Calculated properties

| Compound | Space group | Case | Method | Remark | Result |
|---|---|---|---|---|---|
| C-type yttrium oxide | - | Fe_Y center, charge -2, spin 3/2, on the Y site with 6 O at a mean 2.28 Å, about C1 symmetry, nucleus: O with 4 Y at 2.23 to 2.29 Å, 3.57 Å from the atom with the most spin | HSE06 hybrid DFT | - | ¹⁷O principal hyperfine coupling constant (smallest in magnitude) 2.23 MHz; intermediate-magnitude principal value of the ¹⁷O hyperfine tensor 2.35 MHz; ¹⁷O principal hyperfine coupling constant (largest in magnitude) 3.20 MHz; core correction A1c to the ¹⁷O Fermi-contact hyperfine coupling -0.33 MHz |
| InGaZnO₄ (IGZO) | P2/m | V_Zn–Sn_Ga, with its cations ordered, net spin 1 μB at charge 0 and 0 μB at charge -1 | HSE06 + one-dimensional multiphonon theory | one charge is never the lowest (negative U); the carrier changes its orbital on the way; such values missed their lab check badly, and real capture can be far faster | direct multiphonon electron capture cross-section at 300 K, charge state 0 8.7e-18 cm²; direct multiphonon electron capture cross-section at 150 K, charge state 0 1.5e-18 cm²; direct multiphonon electron capture cross-section at 450 K, charge state 0 3.1e-17 cm²; direct multiphonon electron capture coefficient at 300 K for the defect in charge state 0 2e-10 cm³/s; local Arrhenius activation energy of the electron-capture cross-section σn at about 300 K, trap charge 0 before capture 0.08 eV |
| C–O bond scission in CO* to give C* and O* on Mo(110) at a precoverage of 10.7 F/nm² | - | 1.12 nm² cell | harmonic transition-state theory on r2SCAN+rVV10//rev-vdW-DF2 | the same calculation in rev-vdW-DF2 missed its lab check on clean surfaces' barriers; the layer rearranges into a higher form than its reference, and a lower one may exist; the layer has a lower arrangement that the search missed | log10 of the forward rate coefficient in s⁻¹ at 200 °C 0.8; log10 of the forward rate coefficient in s⁻¹ at 300 °C 2.7; log10 of the forward rate coefficient in s⁻¹ at 400 °C 4.0 |
| 2H-aluminum nitride | - | O_N–Ge_Al, charge 0, Cs symmetry | PBEsol at r2SCAN's lattice | - | ⟨d(O–Al)⟩ over 3 Al neighbors of the defect O 1.808 Å |